Calculated properties

## TlAlF4 [I4/mcm, No. 140], +0.75% isotropic strain within the (110) plane
PBE results
me*: 0.54 mₑ

## cubic perovskite KZnF3, uniaxial strain ∥ [001]: -0.75%
PBEsol results
me*: 0.44 mₑ

## HfO2 [C2/m, No. 12], -0.8% isotropic strain within the (100) plane
GLLB-SC results
me*: 2.46 mₑ

## La3Al3N2O6 [Cm, No. 8], uniaxially strained by +2.4% along [001], zero transverse strain
PBEsol results
me*: 0.45 mₑ